compound, space group, case, functional, result, lab value
Rh4Sn3Pb5, P-43m, -, HSE06, shear modulus (VRH average) 25.52 GPa; Young's modulus (Voigt–Reuss–Hill average) 70.28 GPa; frequency of the highest optical mode at Γ in the computed cell 159.2 1/cm; Poisson's ratio from the Hill-averaged bulk and shear moduli 0.377; polycrystalline longitudinal sound velocity 3.433 km s⁻¹; transverse sound velocity v_t of the polycrystalline aggregate 1.524 km s⁻¹, -
MgSiSe3, R-3, -, r2SCAN+D3(BJ), formation enthalpy -0.74 eV per atom, -
AgInGeSe4, I-4, uniaxial [001] strain of +1.5%, PBEsol, calculated band gap 0.74 eV, unstrained AgInGeSe4 (tetragonal): band gap 1.58 eV
VTi2SiC4, P3m1, -1% uniaxial strain along [11-20], PBEsol, atomic volume 11.7 A^3/atom, -
LaAuO2, R-3m, -, MACE-MPA-0 (machine-learned potential), atomic volume 19.6 A^3/atom, -
TaNbWSi6, P2, -, r2SCAN, electron-phonon mass enhancement parameter λ 0.315; electron mean free path at 300 K 8.102 nm, -
Nb2TiSiC4, P3m1, +1.5% shear strain between [1-100] and [0001], PBEsol, D(E) averaged from about 0.2 eV below to about 0.2 eV above E_F 0.417 states/eV per atom; strain energy 0.501 meV atom⁻¹; tangential stress 0.907 GPa, -
Cu3AlS4, I-42m, -, vdW-DF3-opt2, D(E) averaged from about 0.2 eV below to about 0.2 eV above E_F 0.691 states/eV per atom, -